DFT results

* the transition state of the gas-phase ligand exchange WHF5 + BH3 → WH2F4 + BH2F, singlet path, step 2 of 2: ωB97X-V B-F distance (bond that the reaction forms) 1.37 Å, B-F Mayer bond order (bond that the reaction forms) 0.98
* transition state of the gas-phase ligand metathesis of RhF6 with BCl3 yielding RhClF5 and BCl2F, quartet state: ωB97X-D3(BJ) B-F distance (forming bond) 1.34 Å, B-F Mayer bond order (forming bond) 1.17